DFT results

compound; symmetry; system; theory; remark; result
LiGaSSe; Pmn2₁, no. 31; -; BLYP; -; mh* (harmonic average over directions) 0.834 mₑ
W2Mo2SeSTe6; Cm; -; optB88-vdW; doubtful: the gap is so narrow that the bands may be inverted; mh* (harmonic average over directions) 0.620 mₑ
In₂BN₃; Cmc2₁, no. 36; -; PBEsol; -; "mh* (harmonic average over directions) 0.790 mₑ; mixing energy relative to InN and BN in the P63mc structure 206.4 meV/atom"
Pb₃S₂Se; Immm, no. 71; -; r²SCAN+rVV10; doubtful; mh* (harmonic average over directions) 0.132 mₑ
MgCd₂ZnS₃O; Pm, no. 6; -; PBE; -; "mh* (harmonic average over directions) 0.510 mₑ; Hill-averaged shear modulus GH 16.01 GPa; Hill Young's modulus EH 42.95 GPa; maximum phonon frequency at Γ (simulation cell) 449.3 cm-1; mixing energy relative to MgCd₂ZnO₄ and MgCd₂ZnS₄ in the Amm2 structure 41.21 meV/atom; ν_VRH 0.341"
SnHf2GeO8; P2; -; PBEsol; doubtful; mh* (harmonic average over directions) 1.833 mₑ
ZnCd2WN4; Pc; -; r2SCAN; -; "mh* (harmonic average over directions) 1.287 mₑ; mixing energy relative to Zn₃WN₄ and Cd₃WN₄ in the Pmn21 structure -1.494 meV/atom"
SnPtS₄; C2/m, no. 12; free-standing 2D crystal, 2L; PBE+D3(BJ); -; mh* (harmonic average over directions) 0.456 mₑ
24H-CdI2; P3m1; sheet, 1 layer; optB88-vdW; -; mh* (harmonic average over directions) 0.826 mₑ
MgInGaO₄; Imma, no. 74; -; PBE; -; "mh* (harmonic average over directions) 1.395 mₑ; mixing energy relative to MgGa₂O₄ and MgIn₂O₄ in the Fd3̄m structure 29.88 meV/atom"
CsK₃Li₂La₂Cl₁₂; P4̄m2, no. 115; -; optB88-vdW; doubtful; mh* (harmonic average over directions) 1.998 mₑ
ZrSn₂S₆; C2/m, no. 12; free-standing 2D crystal, 1-layer; LDA; -; mh* (harmonic average over directions) 0.313 mₑ
BiSb3Se2Te4; Cm; sheet, 1 layer; PBE+D4; doubtful; mh* (harmonic average over directions) 0.234 mₑ
Ge₃Sn₃N₈; Pm, no. 6; -; vdW-DF-C09; doubtful; mh* (harmonic average over directions) 0.793 mₑ
MgCdZnTe3; Imm2; -; r2SCAN; -; "mh* (harmonic average over directions) 0.297 mₑ; maximum phonon frequency at Γ (simulation cell) 275.6 cm-1"
MgGeSn₂O₆; R3, no. 146; -; PBEsol+U; -; mh* (harmonic average over directions) 1.890 mₑ
Hg₂Zn₃S₅; R3m, no. 160; -; PBEsol; -; mh* (harmonic average over directions) 0.216 mₑ
La₂Sc₈AlInN₁₂; C2/m, no. 12; -; rev-vdW-DF2; -; mh* (harmonic average over directions) 0.475 mₑ
Cd₂HF₃; Pn3̄m, no. 224; -; r2SCAN; -; "mh* (harmonic average over directions) 0.842 mₑ; maximum phonon frequency at Γ (simulation cell) 739.5 cm-1"
Ge₂SSe; Pmc2₁, no. 26; -; GLLB-SC; -; mh* (harmonic average over directions) 1.590 mₑ
SnGeS₄; I4₁/a, no. 88; -; LDA; doubtful; mh* (harmonic average over directions) 1.440 mₑ
Li₂TaNbO₆; R3, no. 146; -; r2SCAN; -; mh* (harmonic average over directions) 1.995 mₑ
ScAl₂BiO₆; R3, no. 146; -; SCAN; -; "mh* (harmonic average over directions) 1.545 mₑ; mixing energy relative to Sc₃BiO₆ and Al₃BiO₆ in the R3 structure -42.40 meV/atom"
MgZnGe₂O₆; C2/c, no. 15; -; PBE+D3(BJ); doubtful; mh* (harmonic average over directions) 2.611 mₑ
CdZn3O4; Pm; -; LDA; -; mh* (harmonic average over directions) 0.327 mₑ
Mg₂TiGeO₆; R3, no. 146; -; r2SCAN; -; mh* (harmonic average over directions) 1.622 mₑ
Mg₃CdHgSSe₄; Pm, no. 6; -; LDA; -; mh* (harmonic average over directions) 0.229 mₑ
YInSc4Al4N10; P-1; -; mBJ; -; mh* (harmonic average over directions) 0.517 mₑ
Ga₄AlAs₅; Cm, no. 8; -; PBEsol; -; mh* (harmonic average over directions) 0.125 mₑ
InGaSe2; R3m; -; r²SCAN+D4; -; mh* (harmonic average over directions) 0.209 mₑ
ZnCdSn2As2P2; P1; -; r2SCAN; -; "mh* (harmonic average over directions) 0.149 mₑ; Hill-averaged shear modulus GH 33.43 GPa; Hill Young's modulus EH 85.33 GPa; mixing energy relative to ZnSnAsP and CdSnAsP in the Cc structure 6.924 meV/atom; ν_VRH 0.276; aggregate compressional wave velocity VP 4.590 km/s"
YNbO4; P21; -; PBEsol; -; "mh* (harmonic average over directions) 1.755 mₑ; Hill-averaged shear modulus GH 79.57 GPa; Hill Young's modulus EH 202.5 GPa; ν_VRH 0.273; aggregate compressional wave velocity VP 6.630 km/s"